With r2SCAN on HSE06 geometries, we obtain for Pd on the Ga site in GaAs (charge 0, spin 3/2, about Td symmetry, nucleus: Ga with 4 As at 2.45 to 2.46 Å, 3.99 Å from the atom with the most spin, mean of 12 alike) (remark: the ground state is unsure) a site spin magnetisation (Voronoi-cell integration) of 0.022 electrons.

With HSE, we obtain for Ta on the Si site in 4H-SiC (4H polytype, charge -1, spin 1, on the quasi-cubic site of Si, about C3v symmetry, nucleus: Si with 4 C at 1.84 to 1.92 Å, 2.89 Å from the atom with the most spin, mean of 3 alike) a site spin magnetisation (Voronoi-cell integration) of 0.053 electrons, an integrated s spin density inside the atomic PAW sphere of 0.006 electrons and a Nd↑ − Nd↓ in the atom's PAW sphere of 0.013 electrons.

Calculations on Si on Hf's site next to a vacancy of Hf in HfSiO4 (I41/amd) (charge 0, spin 1, about C1 symmetry, nucleus: Hf with 8 O at 1.99 to 2.37 Å, 2.37 Å from the atom with the most spin) with HSE yield a site spin magnetisation (Voronoi-cell integration) of -0.009 electrons, a net p-electron spin within the atom's projector augmented-wave sphere of -0.001 electrons and a Nd↑ − Nd↓ in the atom's PAW sphere of -0.008 electrons.

With DD-PBE0 on HSE06 geometries, we obtain for Tc on the Hf site in m-HfO2 (charge -2, spin 1/2, about C1 symmetry, nucleus: Tc with 6 O at 2.07 to 2.33 Å, part of the defect and with the most spin) a site spin magnetisation (Voronoi-cell integration) of 0.875 electrons.

Calculations on Os on the Si site in quartz (SiO2) (P3_221, No. 154) (charge +2, spin 1, about C2 symmetry, nucleus: Si with 4 O at 1.58 to 1.72 Å, 3.27 Å from the atom with the most spin, mean of 2 alike) with PBEsol on HSE06 geometries (remark: the ground state is unsure) yield a site spin magnetisation (Voronoi-cell integration) of 0.007 electrons.

Calculations on the Mg-Mg pair (Mg_Ga–Mg_Ga) in GaP (charge -1, spin 1/2, about C2v symmetry, nucleus: P with 2 Ga at 2.30 to 2.31 Å and 2 Mg at 2.49 to 2.50 Å, with the most spin) with HSE (remark: probably depends on the cell's size) yield a site spin magnetisation (Voronoi-cell integration) of 0.338 electrons, an integrated s spin density inside the atomic PAW sphere of 0.006 electrons, a net p-electron spin within the atom's projector augmented-wave sphere of 0.195 electrons and a Nd↑ − Nd↓ in the atom's PAW sphere of 0.001 electrons.

With HSE, we obtain for Zn on the Sn site in rutile SnO2 (charge 0, spin 1, about C2v symmetry, nucleus: Sn with 6 O at 2.01 to 2.14 Å, 2.14 Å from the atom with the most spin, mean of 2 alike) (remark: a lower, rearranged state exists) a site spin magnetisation (Voronoi-cell integration) of -0.006 electrons, an integrated s spin density inside the atomic PAW sphere of -0.004 electrons, a net p-electron spin within the atom's projector augmented-wave sphere of -0.007 electrons, a Nd↑ − Nd↓ in the atom's PAW sphere of -0.002 electrons and a f-electron spin density integrated over the atomic PAW sphere of 0.001 electrons.

Calculations on the C-Ca pair (C_Al–Ca_Al) in corundum (Al2O3) (charge -3, spin 1/2, about C1 symmetry, nucleus: C with 2 O at 1.41 to 1.46 Å, 1 Al at 2.04 Å and 1 Ca at 2.75 Å, part of the defect and with the most spin) with r2SCAN on HSE06 geometries yield a site spin magnetisation (Voronoi-cell integration) of 0.736 electrons.

Calculations on a substitutional Au atom adjacent to interstitial vanadium in Si (charge +1, spin 1/2, about C2v symmetry, nucleus: Si with 4 Si at 2.33 to 2.42 Å and 1 V at 2.47 Å, 2.47 Å from the atom with the most spin, mean of 2 alike) with HSE (remark: the ground state is unsure; may be spin-contaminated) yield a site spin magnetisation (Voronoi-cell integration) of 0.021 electrons, an integrated s spin density inside the atomic PAW sphere of -0.006 electrons, a net p-electron spin within the atom's projector augmented-wave sphere of -0.015 electrons and a Nd↑ − Nd↓ in the atom's PAW sphere of 0.012 electrons.

Calculations on Nb on Zr's site next to a vacancy of O in monoclinic ZrO2 (P21/c) (charge 0, spin 1/2, on the O site with 4 Zr at a mean 2.21 Å, about C1 symmetry, nucleus: Zr with 7 O at 2.05 to 2.28 Å, 3.41 Å from the atom with the most spin) with DD-PBE0 on HSE06 geometries yield a site spin magnetisation (Voronoi-cell integration) of 0.008 electrons.

Calculations on the Hf-vacancy pair (Hf_La–Vac_O) in A-type La2O3 (charge 0, spin 1/2, on the O site with 4 La at a mean 2.39 Å, about Cs symmetry, nucleus: La with 6 O at 2.37 to 2.79 Å, with the most spin, mean of 2 alike) with PBEsol on HSE06 geometries (remark: this charge is never the stable one) yield a site spin magnetisation (Voronoi-cell integration) of 0.115 electrons.

With DD-PBE0 on HSE06 geometries, we obtain for Ga on Hf's site next to Y on Zr's site in HfZrO4 (Pc) (polar orthorhombic phase, Hf and Zr in alternate (001) planes, charge -1, spin 1/2, about C1 symmetry, nucleus: Y with 8 O at 2.13 to 3.05 Å, part of the defect, 2.42 Å from the atom with the most spin) (remark: this charge is never the stable one) a site spin magnetisation (Voronoi-cell integration) of -0.003 electrons.

With DD-PBE0 on HSE06 geometries, we obtain for the C–vacancy pair (C_Ge–Vac_Ge) in Ge (at the measured lattice, charge -1, spin 1/2, about Cs symmetry, nucleus: Ge with 4 Ge at 2.44 to 2.48 Å, 3.55 Å from the atom with the most spin, mean of 2 alike) (remark: sensitive to the k-mesh) a site spin magnetisation (Voronoi-cell integration) of 0.041 electrons.